At the ωB97M-V//r²SCAN+rVV10 level, H2S adsorbate on a hydroxylated monoclinic ZrO2(-111) surface with a bridging OH coverage of 4.5 per nm² (coverage 0.75 per nm², reacted: split into SH (on Zr) and H (on O), 1 S-H bond opened) (remark: not checked against measurements; other products may be lower) shows a reactive adsorption energy from the gas (negative if exothermic) of -1.20 eV.

According to RPBE-D3//r²SCAN+rVV10, adsorbed TaCl5 on amorphous InGaZnO4 at an OH coverage of 6.9 groups per nm² (coverage 0.86 per nm², reacted: split into TaCl4 (on In and O) and Cl (on Ga), 1 Ta-Cl bond opened) (remark: not checked against measurements; one small patch, and a learned potential made the glass; the surface is metastable, as it has a lower form; other products may be lower) has a reactive adsorption energy from the gas (negative if exothermic) of -2.58 eV.

According to r²SCAN+rVV10, CF3/c-TaN(100), clean surface, distorted (coverage 0.65 per nm², reacted: split into CF2 (on Ta) and F (on Ta), 1 C-F bond opened) (remark: this method missed its lab check; the thin slab distorts; the surface is metastable, as it has a lower form; other products may be lower) has a reactive adsorption energy from the gas (negative if exothermic) of -4.24 eV.

At the HSE06-D3//r²SCAN+rVV10 level, AlMe3 adsorbed on amorphous SiO2 with 4.1 OH per nm² (coverage 0.69 per nm², reacted: split into AlC2H6 (on O) and CH3 (on Si), 1 Al-C bond opened) (remark: the same calculation in r2SCAN+rVV10 missed its lab check; one small patch, and a learned potential made the glass; counts from the monomer, though the vapour can be largely dimers; the surface is metastable, as it has a lower form; other products may be lower) shows a reactive adsorption energy from the gas (negative if exothermic) of -2.35 eV.

According to HSE06-D3//r²SCAN+rVV10, XeF2 over fluorinated m-HfO2(001) (7.6 F_br per nm²) (coverage 0.95 per nm², reacted: split into Xe (unbound) and 2 × F (on Hf), 2 Xe-F bonds opened) (remark: not checked against measurements; one of several forms of this termination; the surface is metastable, as it has a lower form; other products may be lower) has a reactive adsorption energy from the gas (negative if exothermic) of -1.37 eV.

At the rev-vdW-DF2//r²SCAN+rVV10 level, MoO2Cl2 on the hydroxylated (111) surface of cubic bixbyite Y2O3, 3.1 bridging OH nm⁻² (coverage 0.52 per nm², reacted: split into MoO2Cl (on O and Y) and Cl (on Y), 1 Mo-Cl bond opened) (remark: not checked against measurements; other products may be lower) shows a reactive adsorption energy from the gas (negative if exothermic) of -2.82 eV.

At the r²SCAN+rVV10 level, ZnEt2 adsorbed on bare Si0.5Ge0.5(100), with buckled dimers (p(2×2)) (coverage 0.82 per nm², reacted: split into ZnC2H5 (on Ge) and C2H5 (on Si), 1 Zn-C bond opened) (remark: this method missed its lab check; one random arrangement of the alloy; other products may be lower) shows a reactive adsorption energy from the gas (negative if exothermic) of -2.84 eV.

According to vdW-DF2, COS adsorbed on Ru(0001), with a full layer of H in fcc hollows (coverage 0.99 per nm², reacted: CHSO (with H from the surface, on Ru)) (remark: not checked against measurements; other products may be lower) has a reactive adsorption energy from the gas (negative if exothermic) of -0.27 eV.

At the vdW-DF2 level, InMe3 adsorbed on TiN(111), with a full layer of O in the places of the next N (coverage 1.08 per nm², reacted: split into InC2H6 (on O) and CH3 (on Ti), 1 In-C bond opened) (remark: not checked against measurements; an idealized termination; other products may be lower) shows a reactive adsorption energy from the gas (negative if exothermic) of -1.80 eV.

According to rev-vdW-DF2, HfCl4 on the bare IrO2(110) surface (coverage 0.83 per nm², reacted: split into HfCl3 (on Ir and O) and Cl (on Ir), 1 Hf-Cl bond opened) (remark: the same calculation in r2SCAN+rVV10 missed its lab check; the thin slab distorts; other products may be lower) has a reactive adsorption energy from the gas (negative if exothermic) of -5.15 eV.

According to r²SCAN+rVV10, Si2H6 precursor or reactant on an unpassivated α-Al2O3(0001) surface (coverage 0.73 per nm², reacted: split into Si2H5 (on O) and H (on Al), 1 Si-H bond opened) (remark: not checked against measurements; other products may be lower) has a reactive adsorption energy from the gas (negative if exothermic) of -1.44 eV.

According to r²SCAN+rVV10, WF6 on the bare RuAl(110) surface (coverage 1.00 per nm², reacted: split into WF4 (on Al and Ru) and 2 × F (on Al and Ru), 2 W-F bonds opened) (remark: this method missed its lab check; other products may be lower) has a reactive adsorption energy from the gas (negative if exothermic) of -2.74 eV.

According to vdW-DF2, Cr(CO)6 adsorbed on bare NiSi(010), in the setting Pnma, whose b is the shortest axis (coverage 0.89 per nm², reacted: split into CrC5O5 (on Ni and Si) and CO (on Ni), 1 Cr-C bond opened) (remark: not checked against measurements; the thin slab distorts; the surface is metastable, as it has a lower form; other products may be lower) has a reactive adsorption energy from the gas (negative if exothermic) of -0.30 eV.

According to r²SCAN+rVV10, AlMe3 adsorbed on bare rutile TiO2(110) (coverage 0.87 per nm², reacted: split into AlCH3 (on O) and C2H6 (unbound), 2 Al-C bonds opened and 1 C-C bond formed) (remark: not checked against measurements; depends on the slab's thickness; counts from the monomer, though the vapour can be largely dimers; other products may be lower) has a reactive adsorption energy from the gas (negative if exothermic) of -3.46 eV.

At the RPBE level, AsH3(ads) on clean Mo(110) (coverage 0.89 per nm², reacted: split into As (on Mo) and 3 × H (on Mo), 3 As-H bonds opened) (remark: the same calculation in r2SCAN+rVV10 missed its lab check; other products may be lower) shows a reactive adsorption energy from the gas (negative if exothermic) of -4.18 eV.

At the rev-vdW-DF2//r²SCAN+rVV10 level, NF3(ads) on bare β-phase Ga2O3(010) (coverage 0.73 per nm², reacted: split into NO (with O from the surface, unbound) and 3 × F (on Ga), 3 F-N bonds opened) (remark: not checked against measurements; the surface is metastable, as it has a lower form; other products may be lower) shows a reactive adsorption energy from the gas (negative if exothermic) of -7.03 eV.

According to RPBE-D3//r²SCAN+rVV10, NiCp2 adsorbed on Si(100)-(2×1), with one H on each dimer atom (coverage 0.85 per nm², reacted: 2 of its C on 1 Si, inserted into a surface bond, and in the adsorbate 2 Ni-C bonds opened, and in the surface 1 Si-Si bond opened) (remark: not checked against measurements; other products may be lower) has a reactive adsorption energy from the gas (negative if exothermic) of -0.89 eV.

At the vdW-DF2 level, OH(ads) on clean Ta(110) (coverage 0.81 per nm², reacted: split into O (on Ta) and H (on Ta), 1 O-H bond opened) (remark: the same calculation in r2SCAN+rVV10 missed its lab check; other products may be lower) shows a reactive adsorption energy from the gas (negative if exothermic) of -6.25 eV.

According to RPBE-D3//r²SCAN+rVV10, HF-adsorbed slab of hydroxylated tetragonal SrTiO3(001), SrO-ended, with 3.3/nm² OH bridging pairs of Sr and 3.3/nm² lattice OH (coverage 0.83 per nm², reacted: split into F (on Sr) and H (on O), 1 F-H bond opened) (remark: not checked against measurements; the real surface's reconstruction is left out; the surface is metastable, as it has a lower form) has a reactive adsorption energy from the gas (negative if exothermic) of -1.67 eV.

According to rev-vdW-DF2//r²SCAN+rVV10, CH4(ads) on bare β-phase Si3N4(0001) (coverage 0.67 per nm², reacted: split into CH3 (on Si) and H (on N), 1 C-H bond opened) (remark: not checked against measurements; the surface is metastable, as it has a lower form; other products may be lower) has a reactive adsorption energy from the gas (negative if exothermic) of -1.74 eV.

At the rev-vdW-DF2 level, B2H6(ads) on clean Rh(111) (coverage 1.01 per nm², reacted: split into B2H5 (on Rh) and H (on Rh), 2 B-H bonds opened) (remark: the same calculation in r2SCAN+rVV10 missed its lab check) shows a reactive adsorption energy from the gas (negative if exothermic) of -2.81 eV.

At the HSE06-D3//r²SCAN+rVV10 level, AlCl3 adsorbed on AlN(0001), with three F for every four top Al atoms (coverage 1.00 per nm², reacted: split into AlCl2 (on Al and F) and Cl (on Al), 1 Al-Cl bond opened) (remark: not checked against measurements; the slab has an unscreened polarization field; counts from the monomer, though the vapour can be largely dimers; other products may be lower) shows a reactive adsorption energy from the gas (negative if exothermic) of -4.11 eV.

According to rev-vdW-DF2, Me2S2 adsorbed on bare Cu(111) (coverage 1.14 per nm², reacted: split into 2 × CH3S (on Cu), 1 S-S bond opened) (remark: the same calculation in r2SCAN+rVV10 missed its lab check; other products may be lower) has a reactive adsorption energy from the gas (negative if exothermic) of -2.24 eV.

According to ωB97M-V//r²SCAN+rVV10, acetylacetone (enol) adsorbed on hydroxylated wurtzite ZnO(10-10), with 3.0 terminal OH, 3.0 bridging OH and 3.0 H2O per nm² (coverage 0.75 per nm², reacted: split into C5H7O2 (on Zn) and H (on O), 1 O-H bond opened) (remark: not checked against measurements; other products may be lower) has a reactive adsorption energy from the gas (negative if exothermic) of -0.90 eV.

According to rev-vdW-DF2, trisilylamine adsorbed on Ir(111), with a quarter layer of O in fcc hollows (2×2) (coverage 0.98 per nm², reacted: split into Si3NH4 (on Ir and O) and 5 × H (on Ir), 5 Si-H bonds opened) (remark: not checked against measurements; other products may be lower) has a reactive adsorption energy from the gas (negative if exothermic) of -6.15 eV.

According to r²SCAN+rVV10, CF2 adsorbed on Ge(100)-(2×1) with one OH and one H per dimer, all OH on the same side of the row (coverage 0.78 per nm², reacted: CHOF2 (with OH from the surface, on Ge)) (remark: not checked against measurements; other products may be lower) has a reactive adsorption energy from the gas (negative if exothermic) of -2.67 eV.